Calculated properties

[DFT-PBEsol] single Rh adatom on the Rh_0.75Ge_0.25 surface alloy on Rh(111) (alloyed in the top layer only) (remark: the added element's arrangement is assumed): nearest-neighbour distance to Rh at the saddle point for the most facile hop = 2.39 angstrom, zTS − z_top(clean) for the lowest-barrier hop = 1.86 angstrom, Bader charge at the saddle point of the lowest-barrier hop = -0.03 e, Hirshfeld spin moment (absolute value) of the diffusing adatom at the top of the lowest hopping barrier = 0.00 μ_B